First-principles data

Compound; Symmetry; Method; Cell volume per atom [A^3/atom]
Nb2WMoC4; P3m1; PET-OMat-S (machine-learned potential); 11.1